When atomic Si adsorbed on Si-terminated Mo3Si(110) precovered with 17.7 F per nm² (1.35 nm² cell) is calculated with rev-vdW-DF2 (remark: the surface itself rearranges; the layer rearranges into a higher form than its reference, and a lower one may exist; an adsorbed state may be short-lived), the minimum Si(ads)-Si(surf) bond distance is 2.36 angstrom and the nearest-neighbour Si_ads–Mo_surf distance is 2.44 angstrom.
When SiH3SiHSiH3 adsorbed on Si-terminated C54-TiSi2(111) precovered with 3.9 (Cp) per nm² (supercell area of 1.82 nm²) is calculated with rev-vdW-DF2 (remark: the layer rearranges into a higher form than its reference, and a lower one may exist; the layer has a lower arrangement that the search missed), the minimum Si(ads)-Si(surf) bond distance is 2.49 angstrom, the nearest-neighbour Si_ads–Ti_surf distance is 2.58 angstrom, the nearest-neighbour H_ads–Ti_surf distance is 1.82 angstrom, the longest Si–H bond in the adsorbed species is 1.72 angstrom and the longest intra-adsorbate Si-Si bond length is 2.43 angstrom.